ωB97X-D3(BJ) run on gas-phase reaction of Ru(dmbd)(CO)₂ with PH₃ yielding RuH(dmbd)(PH₂)(CO)₂ via oxidative addition, dmbd: 2,3-dimethylbutadiene (remark: a species has a lower, rearranged form) finished: P-H distance (broken bond, in the product) = 2.52 Å, P-H Mayer bond order (broken bond, in the product) = 0.08, Ru-P distance (new bond in the product) = 2.46 Å, Ru-P Mayer bond order (new bond in the product) = 0.84, Ru-H distance (new bond in the product) = 1.59 Å, Ru-H Mayer bond order (new bond in the product) = 0.80
DD-PBE0 on HSE06 geometries run on alpha-Al₂O₃ in R3̄c, Os dopant on an Al site, charge 0, spin 1/2, about C3 symmetry, nucleus: O with 3 Al at 1.82 to 1.96 Å and 1 Os at 2.02 Å, 2.02 Å from the atom with the most spin, mean of 3 alike finished: isotropic ¹⁷O hyperfine coupling a = -2.68 MHz, axial ¹⁷O hyperfine coupling b (A∥ = a + 2b) = -5.10 MHz, quadrupole coupling eQVzz/h of ¹⁷O = -3.17 MHz, net spin on the atom (in its Voronoi cell) = 0.033 electrons
r2SCAN molecular dynamics run on rearranged form of amorphous Si3N4 with F and NH, one impact of a neutral 35 eV Ar atom, incident along the normal, on a line that passes 1.77 Å from H 0.7 Å above the top and 1.30 Å from N at the top, slab at 0 K, depths below the host's highest atom, negative above it (remark: one trajectory, not a mean; a learned potential made the glass) finished: depth of the projectile (at 30.6 fs) = 0.11 Å, depth of the projectile (at 45 fs) = 0.41 Å, depth of the projectile (at 78.8 fs) = 0.20 Å, depth of the projectile (at 118.1 fs) = -0.64 Å, depth of the projectile (at 170.9 fs) = -2.21 Å, depth of the projectile (at 205.9 fs) = -3.30 Å
LAK on r2SCAN geometries run on a-InGaZnO (In:Ga:Zn = 2:1:1), O atom (neighbours Zn at 1.90 Å (which has 3 O), In at 2.11 Å (6 O), In at 2.16 Å (3 O); 2.75 Å from the defect) at an O vacancy with one H 2.3 Å away (charge -1; as H on metal; the missing O was bonded to 1 In, 1 Ga and 1 Zn; the metals nearest to the vacant site are Ga at 1.6 Å, In at 1.8 Å, Zn at 2.6 Å, Zn at 2.9 Å and Ga at 3.4 Å) (remark: such values missed their lab check; a learned potential made the glass; metals trap two of the electrons, and in HSE06 such forms are almost never as stable as charge +1) finished: quadrupole coupling C_Q of ¹⁷O = 4.28 MHz, field-gradient asymmetry η = 0.50
r²SCAN run on additional S atom in a-Ta₄N₅, average over simulation cells, zero-point energy not included (remark: not checked against measurements; leaves out a cell with no converged saddle; for H in metallic glasses such barriers are mostly above the measured ones; a learned potential made the glass) finished: activation energy of permeation (per atom, from triplet S2 gas) = 2.66 eV
HISS run on cubic In₂O₃, pair made of a Zn dopant on an In site and a H interstitial defect, 6-coordinate In site, mean In–O bond length 2.19 Å, spin-only moments 1 μB (charge +1) and 0 μB (charge 0), charge 0 in a higher-lying local minimum (remark: the carrier changes its orbital on the way; the host also self-traps holes; such barriers missed their lab check, and real ones can be far lower) finished: Marcus capture barrier (hole capture at charge 0) = 0.01 eV
HSE06 (partly with r2SCAN force constants) + T-matrix and Boltzmann transport run on zinc-blende AlP, Cr dopant on an Al site, defect conc. 1E20/cm3, q = +1, 2 unpaired e⁻, excl. free-carrier scattering (remark: the same calculation in r2SCAN missed its lab check on dopants that give free carriers; the defect's scattering is probably a little low; leaves out scattering by the defect's spin or reorientation) finished: lattice thermal conductivity at 300 K (free paths limited by boundaries to 20 nm) = 11.2 W/(m K), lattice thermal conductivity at 300 K (free paths limited by boundaries to 100 nm) = 23.5 W/(m K), lattice thermal conductivity at 300 K (free paths limited by boundaries to 1000 nm) = 43.1 W/(m K)
r2SCAN+rVV10 run on 3-layer stack of α-In2Se3-type In2S3 (fourfold side down) in AbBcA BaAcB AbBcA stacking, bottom-up stacking notation, uppercase anions (remark: not checked against measurements; rough, as the gap is nearly or fully closed) finished: mean electrostatic potential at layer 2's atoms minus layer 1's (from the bottom) = -977.6 mV, electron transfer upward from layer 1 to layer 2 = -15.84 ×10¹² cm⁻², mean electrostatic potential at layer 3's atoms minus layer 2's (from the bottom) = -967.1 mV, electron transfer upward from layer 2 to layer 3 = -16.27 ×10¹² cm⁻²
PW6B95-D3(BJ)//ωB97X-D3(BJ) run on homogeneous gas-phase protolytic reaction between Ga(C₂H₅)(CH₃O)₂ and CH₃OH producing Ga(CH₃O)₃ and C₂H₆ (remark: the same calculation in ωB97M-V missed its lab check on activation energies) finished: activation enthalpy at 298 K (from separated reactants, singlet path) = 67.0 kJ/mol
PBEsol on r2SCAN+rVV10 geometries run on SrZrO₃ in the perovskite structure with 1 Na and 1 F substituting for Sr and O, respectively, per 8 f.u., min-energy config. found, stress = 0, SG Pm, axes apc ≤ bpc ≤ cpc (remark: this method missed its lab check) finished: optical permittivity along a = 4.61, optical permittivity along b = 4.58, optical permittivity along c = 4.43
r2SCAN on HSE06 geometries run on 3C-SiC, Zn dopant on a Si site, 3C polytype, charge 0, spin 1, about C3v symmetry, nucleus: C with 3 Si at 1.85 to 1.87 Å and 1 Zn at 2.09 Å, with the most spin, mean of 3 alike (remark: in a test radical the isotropic part was over 25% off the all-electron value) finished: isotropic ¹³C hyperfine coupling a = 29.6 MHz, axial ¹³C hyperfine coupling b (A∥ = a + 2b) = 16.9 MHz
HSE run on ordered Mg₀.₅Zn₀.₅O in Pmc2₁, Ta dopant on a Mg site, atomically ordered alloy finished: zero phonon line (hole capture at charge +2) = 3.13 eV, relaxation energy (hole capture at charge +2) = 1.25 eV, mean phonon energy (hole capture at charge +2) = 72 meV, lower bound on the Huang Rhys factor (hole capture at charge +2) = 17.4, classical barrier to nonradiative capture (hole capture at charge +2) = 0.71 eV, emission peak if radiative (hole capture at charge +2) = 1.88 eV